| Compound | System | Functional | Remark | Result |
|---|---|---|---|---|
| amorphous gallium-zinc oxide (2:1 Ga:Zn) | Ga atom (bonded to 5 O at 1.87 to 2.16 Å), defect-free, quenched sample 8 | r2SCAN meta-GGA | such values missed their lab check; a learned potential made the glass | gallium-71 quadrupolar coupling C_Q -3.2 MHz; asymmetry parameter of the nuclear quadrupole interaction 0.30 |
| amorphous indium-gallium oxide (1:5 In:Ga) | Ga atom (bonded to 4 O; to 5 O without the defect; 3.48 Å from the defect) at an O vacancy (charge +2; the missing O was bonded to 1 In and 2 Ga; nearest metals Ga at 2.1 Å, Ga at 2.3 Å, In at 2.4 Å, Ga at 3.1 Å and Ga at 3.2 Å) | r2SCAN meta-GGA | such values missed their lab check; a learned potential made the glass; includes a lasting rearrangement of the glass | gallium-71 quadrupolar coupling C_Q 33.7 MHz; asymmetry parameter of the nuclear quadrupole interaction 0.29 |
| amorphous InGaZnO_x (In/Ga/Zn molar ratio 2/1/2) | Ga atom (with a share of the trapped electrons; neighbours O at 1.91, 1.96 and 2.01 Å; nearest metal In at 2.78 Å; 1.56 Å from the defect) at an O vacancy with one H 2.2 Å away (charge -1; as H on metal; the missing O was bonded to 3 In and 1 Ga; the metals nearest to the vacant site are Ga at 1.6 Å, In at 2.2 Å, In at 2.5 Å, In at 2.5 Å and Ga at 3.4 Å) | LAK on r²SCAN geometries | such values missed their lab check; a learned potential made the glass; it may ionize in a larger cell; metals trap two of the electrons, and in HSE06 such forms are almost never as stable as charge +1 | gallium-71 quadrupolar coupling C_Q -25.9 MHz; asymmetry parameter of the nuclear quadrupole interaction 0.20 |
| Ga$_2$O$_3$ with an amorphous structure | Ga atom (bonded to 4 O; 3.64 Å from the defect) at an O vacancy holding one H (charge +1; as H on metal; the missing O was bonded to 3 Ga; nearest metals Ga at 1.9 Å, Ga at 2.2 Å, Ga at 2.2 Å, Ga at 3.2 Å and Ga at 3.4 Å) | r2SCAN meta-GGA | such values missed their lab check; a learned potential made the glass | gallium-71 quadrupolar coupling C_Q -17.6 MHz; asymmetry parameter of the nuclear quadrupole interaction 0.52 |
| amorphous InGaZnO_x (In/Ga/Zn molar ratio 1/4/1) | Ga atom (bonded to 5 O; to 6 O without the defect; 3.35 Å from the defect) at interstitial H (charge -1; as a hydroxyl; nearest metals Ga at 2.4 Å, Ga at 2.5 Å, Ga at 2.6 Å, Ga at 3.0 Å and In at 3.1 Å) | LAK on r²SCAN geometries | such values missed their lab check; a learned potential made the glass; metals trap two of the electrons, and in HSE06 such forms are almost never as stable as charge +1 | gallium-71 quadrupolar coupling C_Q 22.8 MHz |
| amorphous Ga-Zn oxide (Ga:Zn = 1:1) | Ga atom (bonded to 5 O; 3.04 Å from the defect) at an O vacancy holding two H (charge +2; as one H on metal and a hydroxyl; the missing O was bonded to 1 Ga and 2 Zn; nearest metals Ga at 1.7 Å, Zn at 2.1 Å, Zn at 2.1 Å, Zn at 2.9 Å and Zn at 3.8 Å) | LAK on r²SCAN geometries | such values missed their lab check; a learned potential made the glass | gallium-71 quadrupolar coupling C_Q 7.4 MHz |
| amorphous InGaZnO_x (In/Ga/Zn molar ratio 2/3/1) | Ga atom (bonded to 4 O; 2.40 Å from the defect) at interstitial H (charge -1; as H on metal; nearest metals Ga at 1.5 Å, Ga at 2.4 Å, Ga at 2.8 Å, Ga at 3.1 Å and Ga at 3.3 Å) | r2SCAN meta-GGA | such values missed their lab check; a learned potential made the glass; usually not the lowest form at this charge; includes a lasting rearrangement of the glass | gallium-71 quadrupolar coupling C_Q 19.1 MHz; asymmetry parameter of the nuclear quadrupole interaction 0.87 |
| amorphous indium-gallium oxide (1:1 In:Ga) | Ga atom (bonded to 5 O; 3.39 Å from the defect) at an O vacancy holding one H (charge +1; as H on metal; the missing O was bonded to 1 In and 2 Ga; nearest metals Ga at 1.6 Å, In at 2.2 Å, Ga at 2.8 Å, In at 3.4 Å and Ga at 3.6 Å) | LAK on r²SCAN geometries | such values missed their lab check; a learned potential made the glass; includes a lasting rearrangement of the glass | gallium-71 quadrupolar coupling C_Q 19.0 MHz |